MgCuAs (P3m1), (11-20) surface, 4.1 Å film; r2SCAN+D3(BJ)-ATM; theoretical bandgap energy 0.9 eV
ScIrGa (P-62m); PBEsol; B_0 99 GPa